Computed values

r²SCAN+rVV10 gives Au substituting for Al (site 2 of 2) in D022 VAl3 (space group I4/mmm) (1 in 27) a substitution energy of 0.23 eV.
r2SCAN meta-GGA predicts that Li_Fe in rhombohedral BiFeO3 (substitution level 1/8) has a substitution energy of 0.95 eV.
SevenNet-l3i5 (machine-learned potential) gives P substituting for N (next to 1 Ti and 5 Zr) in Zr3TiN4 (space group I4/mmm) (1 in 16) a substitution energy of 2.36 eV.
HSE06 hybrid DFT predicts that Pt_Ir in A15 Cr3Ir (substitution level 1/8) has a substitution energy of 0.40 eV.
HSE06 hybrid DFT predicts that Sb_Te (site 3 of 7) in HgZn7SeTe7 (space group Pm) (substitution level 1/14) (remark: doubtful: it includes the strain energy of another functional's geometry) has a substitution energy of 1.53 eV.
optB88-vdW predicts that P_N (site 2 of 4) in YScN2 (space group P2/m) (substitution level 1/12) (remark: doubtful: it includes the strain energy of another functional's geometry) has a substitution energy of 2.58 eV.
r²SCAN+SOC gives Y substituting for Zr in ZrMoAl6 (space group P4/mmm) (1 in 4) a substitution energy of 1.13 eV.
PET-OMat-S (machine-learned potential) predicts that Se_S in a sheet of NbS2H (substitution level 1/18) has a substitution energy of 0.14 eV.
OFR2 predicts that Pb substituting for Ga (site 1 of 4) in In4Ga4PSb7 (space group Pm) (1 in 8) (remark: doubtful: it includes the strain energy of another functional's geometry) has a substitution energy of 1.00 eV.
HSE06 hybrid DFT gives Zn_Pd in ScPd2Cu (space group P4/mmm) (substitution level 1/16) a substitution energy of 2.33 eV.
optB88-vdW gives Ge_Al in Ti6Al2N (space group P-3m1) (substitution level 1/6) (remark: doubtful: it includes the strain energy of another functional's geometry) a substitution energy of -0.51 eV.
HSE06 hybrid DFT gives O_F in CaNiF6 (space group R-3) (substitution level 1/24) a substitution energy of 3.10 eV.
DFT (PBEsol) gives Ag substituting for Au in CaMg2Au2 (space group P2/m) (1 in 12) a substitution energy of 0.85 eV.
TM gives Bi_Zr (site 2 of 3) in Zr3S2Te4 (space group P3m1) (substitution level 1/12) (remark: doubtful: it includes the strain energy of another functional's geometry) a substitution energy of 3.29 eV.
SevenNet-0 (machine-learned potential) predicts that P_Se in Pb2SeTe (space group R3m) (substitution level 1/7) has a substitution energy of 1.56 eV.
r²SCAN+SOC gives C substituting for Si (next to 4 Mo, 2 Si and 4 Ti) in Ti4Mo2Si5 (space group C2/c) (1 in 20) (remark: doubtful: it includes the strain energy of another functional's geometry) a substitution energy of 3.39 eV.
SCAN+rVV10 gives Sn substituting for Ti in TiPdTe4 (space group P-3m1) (1 in 4) a substitution energy of 1.84 eV.
r²SCAN+SOC predicts that Al substituting for Ga in HfZr2Ga2 (space group P4/mbm) (1 in 12) (remark: doubtful: it includes the strain energy of another functional's geometry) has a substitution energy of 0.46 eV.
r2SCAN meta-GGA predicts that Cu substituting for Hg in Hg2Zn5Se7 (space group Imm2) (1 in 4) has a substitution energy of 0.48 eV.
PET-OMat-S (machine-learned potential) gives Ni substituting for Co in LaCoPdSb2 (space group Cmme) (1 in 6) a substitution energy of -0.33 eV.
DFT (PBEsol) predicts that Ca substituting for Ba (10-fold site) in Ba3Sn5 (space group Cmcm) (1 in 12) has a substitution energy of 0.61 eV.
DFT (PBEsol) gives Ge_Al in Ta2AlC MAX phase (substitution level 1/8) a substitution energy of 0.29 eV.
MACE-MPA-0 (machine-learned potential) predicts that C_N (next to 2 Ga, 3 Sc and 1 Y) in Y3Sc2GaN6 (space group Cm) (substitution level 1/18) has a substitution energy of 2.58 eV.
N12 predicts that Cd substituting for Ge (site 1 of 2) in GeS2 (space group Fdd2) (1 in 12) (remark: doubtful: it includes the strain energy of another functional's geometry) has a substitution energy of 1.52 eV.
HSE06 hybrid DFT gives Sn_V (7-fold site) in V5S4 (space group I4/m) (substitution level 1/15) a substitution energy of 5.63 eV.
DFT (PBEsol) predicts that S substituting for N (next to 3 Ti and 3 Zr) in ZrTi2VN4 (space group R-3m) (1 in 16) has a substitution energy of 2.79 eV.
DFT (PBEsol) predicts that Mo_As in Cu3AsS4 (space group P-43m) (substitution level 1/4) has a substitution energy of -1.09 eV.
HSE06 hybrid DFT predicts that Na_V in zircon LuVO4 (substitution level 1/6) has a substitution energy of 13.59 eV.
r²SCAN+rVV10 gives Mn_Ru in FeSi-type RuGe (substitution level 1/16) a substitution energy of 0.06 eV.
r2SCAN meta-GGA predicts that P substituting for O in Ba2ScSbO6 (space group Fm-3m) (1 in 24) has a substitution energy of 7.97 eV.
r²SCAN+rVV10 gives Mo substituting for W in WAl3 (space group Pmm2) (1 in 8) (remark: doubtful: it includes the strain energy of another functional's geometry) a substitution energy of -0.42 eV.
N12 predicts that Ni_Mn in MnB (space group I41/amd) (substitution level 1/16) (remark: doubtful: it includes the strain energy of another functional's geometry) has a substitution energy of 0.60 eV.